Computed values

DFT-LDA gives ordered HfTe0.25Se0.75 (C2) (remark: doubtful: it includes the strain energy of another functional's geometry) a ΔHf of -1.1 eV/atom. mTASK gives a neutral O interstitial in La2AsSe (R-3m) (28-atom cell) an electronic DOS in a window of about ±0.4 eV centered on the Fermi energy of 0.300 states/eV per atom. GGA-PBEsol predicts that an Au5AgZn4(110) slab (P4/mmm) (t_film = 8.6 Å) has an electronic DOS in a window of about ±0.2 eV centered on the Fermi energy of 0.288 states/eV per atom. PBE0-1/3 gives Zr9Si15Ge2C22 (P3) (closely spaced impurity pair) a maximum local spin moment of 0.000 Bohr magnetons. DFT-LDA predicts that Mg2ZrAgAuGa2 (P2/m) has an electronic DOS in a window of about ±0.4 eV centered on the Fermi energy of 0.440 states/eV per atom. HISS predicts that a RhNi3Si2(010) slab (Pmc21) (t_film = 13.8 Å) (remark: doubtful: it includes the strain energy of another functional's geometry) has a specific surface energy of 2.4 J/m². HSE gives a neutral P-on-Ga antisite defect (PGa) (site 4 of 5) in Ga5Al2P7 (R3m) (42-atom host supercell, chemical potentials taken from the elemental phases) (remark: doubtful: it includes the strain energy of another functional's geometry) an energy of formation of 3.3 eV. rev-vdW-DF2 predicts that a sheet of PdTa2Te6 (C2/m) (1 layer) has a work function Φ of 4.8 eV. HSE gives a β-SrCN2(11-20) slab (t_film = 5.9 Å) a specific surface energy of 0.6 J/m². GGA-PBEsol predicts that a neutral C interstitial defect (C_i) in Sr3Ca4Zn (P4/mmm) (32-atom host supercell, chemical potentials taken from the elemental phases) has an energy of formation of 0.7 eV. GGA-PBEsol predicts that the (10-10) surface of CaY2Cu6 (P6/mmm) (18.8 Å film) (remark: doubtful) has an electronic DOS in a window of about ±0.2 eV centered on the Fermi energy of 0.622 states/eV per atom. vdW-DF-cx predicts that IrNi2Sb6 (P-31m) has an electronic DOS in a window of about ±0.2 eV centered on the Fermi energy of 0.330 states/eV per atom.